First-principles data

r2SCAN+rVV10 predicts that As1 In3 Se3 in Cm, #8 has an energy of formation of -0.6 eV per atom.